Within PBEsol, Sr6AlGa3As8 in P1 is found to have a calculated Eg of 0.76 eV.

A Sn substitutional on Al in TiMnFeAl in No. 216 (sublattice concentration 1/8) was studied in r2SCAN+rVV10 (remark: doubtful), where its DOS near EF (about ±0.4 eV) equals 0.554 states/eV per atom, its spin polarization near the Fermi level equals -10.67 %, its net spin magnetic moment per cell equals 33.43 μ_B and its highest spin magnetic moment among all atomic sites equals 3.373 μ_B.

Within PBEsol, a vanadium substitutional on Ti in L21 TiCu2Al (x_V = 12.5%) is found to have a DOS near EF (about ±0.4 eV) of 0.523 states/eV per atom, a spin polarization near the Fermi level of 11.96 %, a net spin magnetic moment per cell of 1.021 μ_B and a highest spin magnetic moment among all atomic sites of 1.044 μ_B.

Within r²SCAN, the (100) surface of SnGe2 in I-4m2 (6.3 Å film, hydrogen-capped) is found to have a surface energy referenced to the bulk and molecular H2 of 0.375 J m⁻².

Within HISS, TaCr3Al2C2 in P3m1 is found to have a DOS near EF (about ±0.4 eV) of 0.290 states/eV per atom.

Within LDA, a neutral Al-on-Ag antisite (next to 6 Ag, 1 Al and 7 Mg) in Mg3Ag4Al in No. 166 (32 atoms per supercell, pure elements as reference) (remark: doubtful: it includes the strain energy of another functional's geometry) is found to have an E_form of 0.91 eV.

A sheet of SbP in R3m (1 layer) was studied in rVV10, where its hole effective mass (harmonic mean over directions) equals 0.177 m₀.

Within HSE06, a P substitutional on O in anticotunnite Li2O (sublattice concentration 1/16) is found to have a lattice constant a of 5.168 Å, a b-axis lattice constant of 3.142 Å, a lattice parameter c of 6.011 Å, an average of the 7 shortest interatomic distances from the doping site of 2.338 Å and a change in average atomic volume of 7.913 %.

Within r²SCAN, an Ir substitutional on Pd in B2 PdCu (sublattice concentration 1/16) (remark: doubtful: the average over energy may be far from the value at the Fermi level itself, and can even change the other way) is found to have a DOS near EF (about ±0.4 eV) of 1.016 states/eV per atom.

Within PBEsol+U, delafossite PdCoO2 in No. 166 is found to have a DOS near EF (about ±0.4 eV) of 0.205 states/eV per atom.

Cd8S3Se5 in No. 156 was studied in r²SCAN, where its lattice constant a equals 4.272 Å and its lattice parameter c equals 27.86 Å.

Within r²SCAN, a neutral Au vacancy in Ta2Ir2Au in P4/mbm (30-atom cell, from the pure elements) is found to have an E_form of 1.76 eV.

Within BEEF-vdW, the (001) surface of V3Cr2 in I4/mmm (7.3 Å film) is found to have a DOS near EF (about ±0.2 eV) of 1.223 states/eV per atom.

Within TASK, a neutral Pb-on-Te antisite in Pb3CdSe3Te in No. 160 (supercell of 32 atoms) is found to have a calculated widest gap in the density of states around EF of 0.323 eV and a calculated energy separation between the highest filled and lowest empty states of 0.323 eV.

Within mBEEF, LaSc2O4 in I41/amd is found to have a DOS near EF (about ±0.4 eV) of 0.434 states/eV per atom.

Within MACE-MPA-0 (machine-learned potential), a neutral Ti vacancy defect in Ba3Ti2PbO9 in No. 38 (30 atoms per supercell, pure elements as reference) is found to have an E_form of 13.68 eV.

Y2Ni2Sn in No. 127 was studied in r²SCAN, where its mean atomic volume equals 19.8 Å3/atom.

The (110) face of MgYAu2 in No. 123 (film thickness 9.6 Å) was studied in WC, where its workfunction equals 3.51 eV.

Within PBEsol, AgCu2PSe4 in No. 121 is found to have a mean atomic volume of 21.3 Å3/atom.

Within r²SCAN, a Cu substitutional on Mg (14-fold site) in Mg2Au4AgZn in No. 123 (sublattice concentration 1/8) (remark: doubtful: the k-mesh, or the interpolation on it, may be too coarse) is found to have a lattice constant a of 4.303 Å and a lattice parameter c of 7.234 Å.

A neutral As-on-P antisite in Ga4NPAs2 in No. 115 (supercell of 32 atoms) was studied in PBEsol, where its calculated energy separation between the highest filled and lowest empty states equals 0.000 eV.

Within r²SCAN, a W substitutional on Bi in Ag2SnBiTe4 in No. 10 (sublattice concentration 1/4) (remark: doubtful: a missing or small moment may come from starting with too little spin, or none) is found to have a substitutional energy of 2.15 eV.

The (10-10) surface of Ba2Pt2Al in R-3m (6.3 Å film) was studied in PBEsol, where its workfunction equals 2.91 eV.

A neutral F vacancy defect in SrPdF6 in No. 148 (supercell of 32 atoms) was studied in WC, where its net spin magnetic moment per cell equals 1 μ_B and its highest spin magnetic moment among all atomic sites equals 0.672 μ_B.

Within r²SCAN, an Ag substitutional on Au in BaScAuS3 in No. 63 (sublattice concentration 1/6) is found to have a lattice constant a of 3.994 Å, a b-axis lattice constant of 13.65 Å, a lattice parameter c of 10.08 Å, an average of the 4 shortest interatomic distances from the doping site of 2.480 Å and a change in average atomic volume of 0.093 %.

Within r2SCAN+SOC, a neutral Se vacancy defect (site 2 of 2) in Zn8S4Se3Te in No. 25 (32 atoms per supercell, pure elements as reference) (remark: doubtful: it includes the strain energy of another functional's geometry) is found to have an E_form of 3.84 eV.

Within PBEsol, an In substitutional on Si (site 1 of 5) in VCo2NiSi5 in No. 156 (sublattice concentration 1/20) is found to have a substitutional energy of 1.76 eV.

The (110) surface of In6PSb5 in C2/m (7.9 Å film) was studied in r²SCAN, where its E_surf equals 0.18 J m⁻².

An Au substitutional on Se (4-fold site) in Bi2Se3O10 in No. 15 (sublattice concentration 1/6) was studied in MACE-MPA-0+D3(BJ) (machine-learned potential), where its substitutional energy equals 5.28 eV.

A neutral B interstitial in W3MoRu12 in No. 25 (supercell of 32 atoms) was studied in r²SCAN, where its DOS near EF (about ±0.4 eV) equals 0.842 states/eV per atom.

Within SevenNet-0 (machine-learned potential), MoMn2Ga in No. 123 is found to have a c44 of 65.32 GPa, a νH of 0.337, a vL (polycrystal) of 4.885 km/s, a vt (polycrystal) of 2.421 km/s and a Debye characteristic temperature from elastic data of 337.5 K.

Ti substituting for Cu in chalcopyrite CuAlS2 in I-42d (1 in 8) was studied in HLE16, where its net spin magnetic moment per cell equals 3 μ_B and its highest spin magnetic moment among all atomic sites equals 2.148 μ_B.